Computed values

When wurtzite ZnSe is calculated with PBEsol, the lowest optical phonon at the zone centre (negative if imaginary) is 53.30 cm⁻¹.